First-principles data

According to rev-vdW-DF2, the reaction Al(CH3CH(CH2)CH3)2* + ZrBr4* → Al(CH3CH(CH2)CH3)2Br* + ZrBr3* on Al-terminated D023-ZrAl3(110) (remark: this method missed its lab check; further bonds break past the saddle) has an E<sub>a</sub> relative to separately adsorbed reactants of 0.75 eV.
According to optB88-vdW//rev-vdW-DF2, the reaction CHCHCCHCCH* + O* → CHCCHCCHC* + OH* on Rh(100) (remark: the same calculation in rev-vdW-DF2 missed its lab check) has an E<sub>a</sub> relative to separately adsorbed reactants of 1.21 eV.
At the optB88-vdW//rev-vdW-DF2 level, the reaction Ru(dmpd)2* + O* → Ru(dmpd)* + CH3C(CH2)CHC(CH3)CH2O* on Ru(10-11) (dmpd: 2,4-dimethylpentadienyl) (remark: the same calculation in rev-vdW-DF2 missed its lab check; the path may rise further; a lower path, on which other bonds change too, may exist; only an estimate, as no saddle converged) shows an E<sub>a</sub> relative to separately adsorbed reactants of 0.69 eV.
At the optB88-vdW//rev-vdW-DF2 level, the reaction Mo(CH2CHCH2)Cp(CO)2* + O* → Mo(cyclo[CCHCHCHCH])(CH2CHCH2)(CO)2* + OH* on Mo(321) precovered with 10.8 O per nm² (1.67 nm² surface supercell) (remark: the same calculation in rev-vdW-DF2 missed its lab check on clean surfaces' barriers; an adsorbed state may be short-lived; it may split as it lands) shows an E<sub>a</sub> relative to separately adsorbed reactants of 2.01 eV.
According to r2SCAN+rVV10//rev-vdW-DF2, the reaction Ir(MeCp)* + H* → Ir* + MeCpH* on Ir(100) (MeCpH: 1-methylcyclopentadiene) (remark: the same calculation in rev-vdW-DF2 missed its lab check; only an estimate, as no saddle converged) has an E<sub>a</sub> relative to separately adsorbed reactants of 2.12 eV.